Computed values

gaseous SiCl4, name: silicon tetrachloride; CCSD(T)//ωB97X-D3(BJ); IP_vert 12.08 eV; first adiabatic ionization energy 11.51 eV; adiabatic electron affinity 0.57 eV
a-In–Ga–Zn–O with cation ratio In:Ga:Zn = 2:1:1, O atom (bonded to 2 In, 1 Ga and 1 Zn; 3.35 Å from the defect) at interstitial H (charge +1; as a hydroxyl; nearest metals In at 2.6 Å, In at 2.8 Å, Ga at 2.8 Å, In at 2.9 Å and Ga at 3.1 Å); r2SCAN (remark: such values missed their lab check; a learned potential made the glass); ¹⁷O C_Q 3.95 MHz; EFG asymmetry parameter η 0.65
RuAl in Pm-3m, randomly distributed N interstitials, 6.1 defects per 100 lattice sites; PBEsol; shortest N–N distance 3.08 angstrom; closest N···Al contact 1.76 angstrom; closest N···Ru contact 2.04 angstrom; shortest Al–Al distance 2.47 angstrom; closest Al···Ru contact 2.39 angstrom; shortest Ru–Ru distance 2.88 angstrom
CHCHCCHC* → CHCCHC* + CH* on Ni(111); harmonic transition-state theory on r2SCAN+rVV10//rev-vdW-DF2 (remark: the same calculation in rev-vdW-DF2 missed its lab check on barriers; the barrier may be too low, as DFT didn't follow the whole path); base-10 logarithm of the forward reaction rate constant in s⁻¹ at 200 °C -0.7; base-10 logarithm of the forward reaction rate constant in s⁻¹ at 300 °C 1.7; base-10 logarithm of the forward reaction rate constant in s⁻¹ at 400 °C 3.4; log10 of the reverse rate coefficient in s⁻¹ per surface site at 300 °C, for unit coverages of the reacting species 4.2
EI fragmentation CF3CN + e⁻ → [CN]⁺ + CF3 + 2e⁻ (gas phase), parent molecule: trifluoroacetonitrile; r2SCAN-D4//ωB97X-D3(BJ); 0 K thermochemical limit for the reaction 18.52 eV
gas-phase reaction Ru(C2H5)Cp(CO)2 + Si(OH)(NH2)3 → Ru(OSi(NH2)3)Cp(CO)2 + C2H6, second reactant: a molecular model of a silanol on nitride; surface modeled: silicon nitride; transition-state theory with Eckart tunneling on r2SCAN-D4//ωB97X-D3(BJ) (remark: not checked against measurements); common logarithm of the high-pressure limiting rate coefficient in cm³ molecule⁻¹ s⁻¹ at 100 °C -40.3; common logarithm of the high-pressure limiting rate coefficient in cm³ molecule⁻¹ s⁻¹ at 200 °C -35.3; common logarithm of the high-pressure limiting rate coefficient in cm³ molecule⁻¹ s⁻¹ at 300 °C -32.0; common logarithm of the high-pressure limiting rate coefficient in cm³ molecule⁻¹ s⁻¹ at 400 °C -29.6
a shorted capacitor of tetragonal (P4mm) PbTiO3 (001) between SrO-ended SrIrO3(001) electrodes, 17 cation planes thick, ending in TiO2, cubic perovskite SrIrO3 strained to fit the film, abrupt single-domain model; LDA on r2SCAN+rVV10 geometries (remark: the same calculation in r2SCAN+rVV10 missed its lab check; carriers spilled into the film in r2SCAN+rVV10, so barriers and fields reflect a pinned band edge, not the interface; includes any change in the interface's bonding); change in the interfacial barrier E_C − E_F on ferroelectric switching (P away from minus toward the electrode) 1.21 eV
reactant complex for CH3C(O)OH + cyclo[NHSiH2NHSiH2] → CH3C(O)OSiH2NHSiH2NH2 in the gas phase, singlet; second reactant: a molecular model of a silazane ring of two Si; surface modeled: silicon nitride; ωB97X-D3(BJ) (remark: a structure keeps a stray imaginary mode); entropy minus the summed entropies of the isolated reactants, all at 1 bar and 298 K -154.8 J/(mol K)
single Sc atom on freestanding 1H-phase WS2 monolayer with two S vacancies on opposite faces at nearest sites; r2SCAN+rVV10 (remark: this method missed its lab check); binding strength at the deepest site, measured from the isolated atom (positive if bound) 4.47 eV; transition-state energy relative to the isolated atom, for passage through the sheet 0.65 eV; energy relative to bulk Sc at its deepest site -0.27 eV; transition-state energy for passing through the sheet, relative to bulk Sc 4.84 eV; ΔE at the most stable site, relative to an adatom on the defect-free sheet -2.60 eV; energy of the penetration transition state referenced to the adatom on the pristine sheet 2.51 eV
substitutional Sb on Si sites at the (101) twin boundary of MnP-type NiSi, replacing the most tightly squeezed silicon atom, one solute atom for every 1.01 nm²; r2SCAN (remark: not checked against measurements); energy change on moving the solute from a substitutional site in bulk NiSi to the segregation site 0.12 eV
the gas-phase dissociative electron attachment e⁻ + ZnMe(SiMe3) → Zn(SiMe3) + CH3⁻; ωB97M-V//ωB97X-D3(BJ) (remark: not checked against measurements); 0 K thermochemical limit for the reaction 2.96 eV
eta2-CuAl in C2/m; r2SCAN (remark: not checked against measurements); electron-phonon coupling constant λ 0.206; λ_tr,xx (along a) 0.197; λ_tr along b (yy) 0.194; zz component of the transport electron-phonon coupling constant λ_tr 0.216; logarithmic mean phonon energy, ω_log 22.7 meV
Ge in Fd-3m, interstitial hydrogen atom at an extrinsic-type stacking fault lying in the (111) plane, q = +1; PBEsol on rescaled r2SCAN geometries (VASP) (remark: not checked against measurements); segregation energy E_seg for the most favourable site at or adjacent to the fault (negative for binding) -0.099 eV
InGaZnO4 in a low-density amorphous state at 5.53 g/cm³, O atom (bonded to 2 In, 1 Ga and 1 Zn; 3.53 Å from the defect) at an O vacancy (charge +2; the missing O was bonded to 2 In and 2 Zn; nearest metals In at 2.0 Å, Zn at 2.5 Å, In at 2.6 Å, Zn at 3.1 Å and Zn at 3.3 Å); r2SCAN (remark: not checked against measurements; a learned potential made the glass; includes a lasting rearrangement of the glass; without the cell's charged background, about 0.2 eV higher per unit of positive charge; with the core hole its sign may differ); O 1s binding energy shift without final-state effects, relative to the O average in the defect-free film 0.69 eV; defect-induced initial-state shift in the O 1s binding energy of the same atom -0.17 eV
amorphous SiO2 with 4.1 OH/nm², reaction O-H* + Ru(tmm)(CO)3 → O-Ru(CO)3(tmm·H)* (Ru(tmm)(CO)3 = tricarbonyl(trimethylenemethane)ruthenium) at a full inhibitor layer of tris(dimethylamino)(methyl)silane (bound by SiMe(NMe2)3 + H* → SiC5H15N2* + C2H7N; 1.4 per nm²), surface cell area 1.45 nm²; optB88-vdW//r2SCAN+rVV10 (remark: not checked against measurements; from a constrained structure, not a true saddle; one patch of a glass that a learned potential made; the slab has a lower form); apparent barrier (transition state vs. separated reactants) 0.59 eV; transition-state energy relative to the adsorbed state 1.43 eV; ΔE_TS, inhibited minus uninhibited surface, each at its best site 0.69 eV
wurtzite InN in P6_3mc, Si_In; r2SCAN; shortest Si–N bond length, q = +1 1.80 angstrom; displacement of Si from the lattice site in charge state +1 0.02 angstrom
amorphous In-Ga-Zn oxide (In:Ga:Zn = 1:1:4), Zn atom (bonded to 4 O; 3.38 Å from the defect) at an O vacancy holding one H (charge -1; as H on metal; the missing O was bonded to 1 Ga and 2 Zn; nearest metals Zn at 1.6 Å, Zn at 1.7 Å, Zn at 2.1 Å, Zn at 2.2 Å and Zn at 3.3 Å); r2SCAN (remark: such values missed their lab check; a learned potential made the glass; it may ionize in a larger cell; metals trap two of the electrons, and in HSE06 such forms are almost never as stable as charge +1; includes a lasting rearrangement of the glass); ⁶⁷Zn quadrupole coupling C_Q (eQV_zz/h) 18.2 MHz; EFG asymmetry parameter η 0.70
NiSi2 in Fm-3m, freestanding nanowire (growth direction [110], diameter 0.47 nm), 5 atoms/cell, cell formula Ni2Si3, 300 K, I ∥ wire axis; RPBE on rescaled r2SCAN geometries (remark: not checked against measurements; its moments gain little, and may vanish with more k-points); ballistic conductance 2.59 G₀; ballistic conductance per unit area 1.14 ×10¹⁵ S/m²; ballistic conductance per area normalized to the bulk value 1.91; fraction of bulk conductivity at the same constant scattering time 1.36; majority-spin fraction of the ballistic conductance 26 %
gaseous FeH(CO)2, name: dicarbonylhydridoiron; ωB97M-V//ωB97X-D3(BJ) (remark: a ground state's spin is unsure); doublet-state electronic energy with respect to the quartet state 0.27 eV
gas-phase DEA reaction AsF2Cl + e⁻ → AsFCl + F⁻; CCSD(T)//ωB97X-D3(BJ) (remark: not checked against measurements); 0 K thermochemical limit for the reaction 1.45 eV
CH3C(CH2)(CH3)NH2/Cu(111) adsorption system; optB88-vdW//rev-vdW-DF2 (remark: the same calculation in rev-vdW-DF2 missed its lab check); E_form (ref. CH4(g), NH3(g), H2(g)) 2.66 eV
monoclinic Ga2O3, As_O, charge 0, spin 1/2, on the O site with 3 Ga at a mean 1.91 Å, about Cs symmetry, nucleus: Ga with 6 O at 1.94 to 2.09 Å, 4.46 Å from the atom with the most spin, mean of 2 alike; DD-PBE0 on HSE06 geometries (remark: this charge is never the stable one; the isotropic part lacks core polarization); A_iso(⁶⁹Ga) 24.2 MHz; Ga-69 dipolar hyperfine constant A_dip (A∥ = A_iso + 2A_dip) 2.10 MHz
gas-phase reaction GaMe2(OiPr) → GaMe(OiPr) + Me; a collision-limit estimate on ωB97M-V//PBE0-D3(BJ) (remark: not checked against measurements); log10 of the upper-bound first-order rate constant (s⁻¹) in the high-pressure limit at 200 °C -16.6; log10 of the upper-bound first-order rate constant (s⁻¹) in the high-pressure limit at 300 °C -10.5; log10 of the upper-bound first-order rate constant (s⁻¹) in the high-pressure limit at 400 °C -6.3
amorphous In-Ga-Zn oxide (In:Ga:Zn = 4:2:3), O atom (bonded to 2 In and 2 Zn at 1.95 to 2.18 Å), defect-free, quenched sample 3; HSE06 on r2SCAN geometries (remark: such values missed their lab check; a learned potential made the glass; the sign means little, as η is near 1); ¹⁷O C_Q -2.79 MHz